Ir2FeHf3 (P4/mmm), biaxially strained by -2.4% in the (001) plane by PET-OMat-S (machine-learned potential) => energy relative to the unstrained structure 3.655 meV atom⁻¹, average in-plane normal stress (+ tensile, − compressive) 0.185 GPa
V2Mn (I4/mmm) by PBEsol+DMFT => computed bandgap energy 0.00 eV
PbFe3Te2 (P63/mmc) by r2SCAN+rVV10 => average DOS within approximately ±0.4 eV of the Fermi level 0.626 states/eV per atom, spin polarisation near the Fermi level -52.16 %, maximum atom-resolved spin moment 3.042 Bohr magnetons
ordered In0.75Ga0.25P (R-3m), pressurized to 6 GPa by TPSS (remark: doubtful: the k-mesh, or the interpolation on it, may be too coarse) => average DOS within approximately ±0.2 eV of the Fermi level 0.448 states/eV per atom